Simulation summary

single Cr atom on freestanding pristine monolayer WS2 in the 1H phase, at its landing site by r²SCAN+rVV10 → Bader charge of Cr 0.60 e, Hirshfeld moment of Cr 4.84 μB, net spin moment 6 μB, shortest Cr-S distance 2.48 Å, shortest Cr-W distance 3.21 Å
homogeneous gas-phase protolytic reaction between CuI and CH3OH producing Cu(CH3O) and HI by ωB97X-D3(BJ) → reaction entropy at 298 K and 1 bar -0.3 J/(mol K), zero-point contribution to the reaction enthalpy -15.7 kJ/mol
C2H4 adsorbate on non-crystalline Al2O3 with an areal density of 7.2 OH groups per nm², adsorbed without dissociation, 0.90/nm² by rev-vdW-DF2//r²SCAN+rVV10 (remark: not checked against measurements; one small patch, and a learned potential made the glass; the surface is metastable, as it has a lower form) → adsorption energy (negative if bound) -0.38 eV
polar orthorhombic (Pca21) HfO2 with Al on 6.25% of the cation sites and F on 3.12% of the anion sites, relaxed lattice parameters and positions (zero stress), one Hf30Al2O62F2 SQS, no configurational averaging by r²SCAN+rVV10 → density 10.138 g/cm³, effective polar phonon frequency 300 cm-1
a-TiO2 with a surface OH coverage of 4.1 per nm², reaction Ru(tmm)(CO)3 → Ru(tmm)(CO)2* + CO (Ru(tmm)(CO)3 = tricarbonyl(trimethylenemethane)ruthenium) at a full inhibitor layer of trimethoxy(propyl)silane (bound by Si(nPr)(OMe)3 + H* → SiC5H13O2* + CH4O; 2.0 per nm²), cell footprint 1.46 nm², gas pressure set to 10 Pa by transition-state theory on rev-vdW-DF2//r²SCAN+rVV10 (remark: not checked against measurements; one patch of a glass that a learned potential made; with estimated vibrations) → log10 of the net rate per site in s⁻¹, ignoring competing reactions (150 °C) -17.5, log10 of the net rate per site in s⁻¹, ignoring competing reactions (250 °C) -14.4, log10 of the net rate per site in s⁻¹, ignoring competing reactions (350 °C) -12.2
the gas-phase dissociative ionization e⁻ + TaH2F → TaHF⁺ + H + 2 e⁻ by B2GP-PLYP-D3(BJ)//ωB97X-D3(BJ) (remark: not checked against measurements) → thermochemical threshold energy at 0 K 10.77 eV
Ir_Mo defect in a free-standing 2H-MoSe2 monolayer by dielectric-dependent range-separated hybrid r²SCAN (remark: such values missed their lab check) → transition level above valence band (+2/+1) 0.11 eV, transition level below conduction band (+2/+1) 2.32 eV, transition level relative to the vacuum level (+2/+1) -5.87 eV, transition level above valence band (+1/0) 1.05 eV, transition level below conduction band (+1/0) 1.39 eV, transition level relative to the vacuum level (+1/0) -4.94 eV
the gas-phase protolysis AlH(CH3)2 + HCl → Al(CH3)2Cl + H2 by ωB97X-D3(BJ) → Al-H distance (reacting bond in the first reactant) 1.59 Å, Al-H Mayer bond order (reacting bond in the first reactant) 0.94, Hirshfeld charge on the Al in the first reactant 0.55 e, H-Cl distance (reacting bond in the second reactant) 1.28 Å, H-Cl Mayer bond order (reacting bond in the second reactant) 0.99
single Cd atom on freestanding pristine monolayer MoSe2 in the 1H phase by r²SCAN+rVV10 (remark: this method missed its lab check) → binding energy (at its deepest site, against the free atom, positive if bound) 0.25 eV, energy relative to the free atom (at the transition state for passing through) 4.89 eV, energy relative to bulk Cd (at its deepest site) 1.08 eV, energy relative to bulk Cd (at the transition state for passing through) 6.21 eV
non-crystalline In–Ga–Zn oxide with [In]:[Ga]:[Zn] = 2:1:1, Zn atom (bonded to 4 O; to 5 O without the defect; 2.55 Å from the defect) at an O vacancy (charge 0; the missing O was bonded to 1 In, 1 Ga and 1 Zn; nearest metals Ga at 1.5 Å, In at 1.9 Å, Zn at 2.5 Å, Ga at 3.4 Å and Zn at 3.5 Å) by LAK on r²SCAN geometries (remark: such values missed their lab check; a learned potential made the glass) → quadrupole coupling C_Q of ⁶⁷Zn 31.2 MHz
wurtzite GaN with Lu on 8.33% of the cation sites, (0001) film at -3% biaxial strain, one quasi-random Ga44Lu4N48 cell by r2SCAN (remark: not checked against measurements) → electromechanical coupling kt² 0.5 %
D019 Mg3Sn, structure optimized with r2SCAN by LAK + Boltzmann transport with a constant mean free path (remark: not checked against measurements) → transverse orbital magnetoresistance Δρ/ρ (averaged over three axes, with field times mean free path at 100 T nm) 2.7 %, transverse orbital magnetoresistance Δρ/ρ (averaged over three axes, with field times mean free path at 1000 T nm) 72 %, longitudinal orbital magnetoresistance Δρ/ρ (averaged over three axes, with field times mean free path at 100 T nm) 1.3 %, longitudinal orbital magnetoresistance Δρ/ρ (averaged over three axes, with field times mean free path at 1000 T nm) 23 %
N adsorbed on clean Mo(110), coverage 10.7 nm⁻², reaction 1/2 N2(g) → N(surface), 0.84 nm² surface cell by rev-vdW-DF2//r²SCAN+rVV10 (remark: r2SCAN+rVV10 missed its lab check; a rebuilt layer, which a real surface needn't reach) → mean reaction energy (from zero up to this coverage) -1.52 eV, mean reaction energy (from 7.2 per nm² up to this coverage) -1.02 eV
F/Ge(100), coverage 6.3 F nm⁻², adsorbed on the clean p(2×2) buckled-dimer reconstruction, reaction 1/2 F2(g) → F(surface), 1.28 nm² surface cell by rev-vdW-DF2//r²SCAN+rVV10 (remark: r2SCAN+rVV10 missed its lab check on metals) → mean reaction energy (from zero up to this coverage) -3.44 eV, mean reaction energy (from 4.7 per nm² up to this coverage) -3.34 eV
pristine NiAl (110) facet, Hf atom (bonded to 4 N, and to Ni of the surface) of intact adsorbed Hf(NMe2)4, at a coverage of 1.08/nm² by RPBE ΔSCF on r²SCAN+rVV10 geometries (remark: its lab check passed, but had no case like this; its calibration, in a metal, may not carry over; less sure for a transition metal in a compound) → core-level Hf 4f7/2 binding energy (from the Fermi level, calibrated to one measured line) 15.43 eV
sphalerite (ZnS), H in an interstitial position, global-minimum configuration found for each charge state by HSE06 (remark: not checked against measurements) → lowest principal value of the elastic dipole (positive if it expands the crystal) (charge +1, Fermi level at the valence band top) 5.7 eV, middle principal value of the elastic dipole (positive if it expands the crystal) (charge +1, Fermi level at the valence band top) 5.7 eV, highest principal value of the elastic dipole (positive if it expands the crystal) (charge +1, Fermi level at the valence band top) 8.7 eV